DFT results

Formula, Space group, Functional, Density-of-states mass of conduction electrons [m_0], Effective density of states at the conduction band edge at 300 K [cm^-3], Energy distance from the lowest conduction band to the next [eV], Valence-band hole effective mass [m_0], Hole DOS mass mdh [m_0], Hole effective density of states (Nv) at 300 K [cm^-3]
Li3ScBr6, C2, r²SCAN+rVV10, 7.5, 5.2e+20, 0.01, 1.9, 5.4, 3.2e+20
Cs2Cd2S3, C2/m, r²SCAN+rVV10, 0.30, 4.2e+18, 1.35, 1.6, 3.4, 1.6e+20